Calculated properties

At the DFT (PBEsol) level, Cd2 Pb2 S3 Se1 [R$\bar{3}$m, No. 166] shows a frequency of the lowest Γ-point optical mode (negative values denote imaginary frequencies) of 47.46 cm^-1.
According to DFT (r2SCAN), SrMg2SnSi [I4mm] has a frequency of the lowest Γ-point optical mode (negative values denote imaginary frequencies) of 79.94 cm^-1.